At the DFT-HSE06 level, ScIrGa2 (space group Cmcm) (-3% uniaxial strain along [010]) shows a DOS near EF (about ±0.2 eV) of 0.425 states/eV per atom, a strain energy of 7.059 meV per atom and a uniaxial stress (+ tensile, − compressive) of -4.434 GPa.

At the OFR2 level, Sr2CaAl3 (space group P4/mmm, #123) shows a DOS near EF (about ±0.2 eV) of 0.580 states/eV per atom.

At the PBEsol+U level, SrZn2O3 (space group Immm, #71) shows a reciprocal of the direction-averaged inverse hole effective mass of 1.061 mₑ.

According to DFT-r2SCAN, Pb3Sn2SeTe4 (space group I4mm, #107) (+1.2% uniaxial deformation along [100]) has a volume of 33 Å3/atom.

At the DFT-PBEsol level, FrCs3Br4Cl4 (space group Amm2, #38) shows a G_Hill of 4.61 GPa, a Young's modulus E in the Hill approximation of 11.87 GPa, a maximum phonon frequency at Γ (simulation cell) of 242.3 cm^-1, a formation energy referenced to the C2/m phases of FrBrCl and CsBrCl of 0.529 meV per atom, a Poisson's ratio (Hill) of 0.289 and a longitudinal sound velocity vl (polycrystalline) of 2.046 km/s.

According to DFT-r2SCAN, PNO (space group I212121, #24) (+1% (010) biaxial strain) has a cell parameter a of 4.485 angstrom, a length of lattice vector b of 4.769 angstrom, a lattice parameter c of 7.085 angstrom, a mass per unit volume of 2.673 g/cc, an average nearest-neighbour interatomic distance of 1.571 angstrom and a distance from oxygen to the closest atom in its first coordination shell of 1.595 angstrom.

According to PET-MAD-S 1.6 (machine-learned potential), ScAlN2 (space group Pmc21, #26) (-0.75% uniaxial deformation along [010]) (remark: doubtful: it relaxed to a cell whose proportions differ from the given one's by over 8%) has an average lattice thermal conductivity at room temperature of 51.03 W/m·K and an average κL at room temperature (isotopically pure) of 51.05 W/m·K.

According to r²SCAN+SOC, KNa2Au3P2 (space group R-3m) (+1.5% shear strain between [1-100] and [0001]) has a strain energy of 0.291 meV per atom and a stress in shear of 0.271 GPa.